Calculated properties

r²SCAN+rVV10 run on hydroxylated monoclinic HfO2(-111), with 2.3 terminal OH and 2.3 bridging OH per nm², surface O atom (bonded to 3 Hf, and to Ru of the adsorbate; 1.3 Å below the adsorbate-free surface's top heavy atom) beside intact adsorbed RuO4, coverage 0.76 per nm² finished: smallest bonded O–Hf distance = 2.22 Å, longest O–Hf bond = 2.29 Å, O–Ru(ads) bond length = 2.14 Å